Calculated properties

r²SCAN run on Ge7C3 (Cm, No. 8) finished: energy of formation = 0.53 eV per atom
r2SCAN+D3(BJ) run on Ga4TeS3 (Pm, No. 6), P1 order with 39% unlike pairs (remark: doubtful: it includes the strain energy of another functional's geometry) finished: energy relative to the Cm order = -0.131 meV/atom
rev-vdW-DF2 run on Ti4AuTl3 (P4/mmm, No. 123) finished: density of states within about 0.2 eV of the Fermi level = 0.938 states/eV per atom
r²SCAN run on NaCa3Ta4N8 (R-3m), +1.5% uniaxial strain along [11-20] finished: calculated band gap = 0.00 eV
r²SCAN run on A15 V3Ga, spins alternating (111) planes (remark: doubtful) finished: net moment = 0.00 μB per atom
optB88-vdW run on Mg4IrPdIn2 (P-6m2) finished: density of states within about 0.2 eV of the Fermi level = 0.504 states/eV per atom
r²SCAN run on Ti3Co3RuAl (C2221, No. 20), +6.75% shear strain between [100] and [010] finished: density of states within about 0.4 eV of the Fermi level = 0.402 states/eV per atom, spin polarisation near the Fermi level = 76.56 %, largest spin moment on one atom = 1.212 μB
HSE06 run on RbTlZn2Sb2 (P-3m1, No. 164) finished: calculated band gap = 0.70 eV
r²SCAN run on Ti3V3Ir2 (R32) finished: calculated band gap = 0.00 eV
LDA run on Bi2YS4Cl (C2/m), at 1 GPa finished: calculated smallest direct gap = 1.745 eV
GGA-PBEsol run on MnFe4Pt2Ni (Pm, No. 6) (remark: doubtful: it relaxed to a cell whose proportions differ from the given one's by over 8%) finished: net moment = 1.83 μB per atom
GGA-PBEsol run on Mn4Pt4Ni (I4/mmm) (remark: not the ground state) finished: energy of formation = -0.14 eV per atom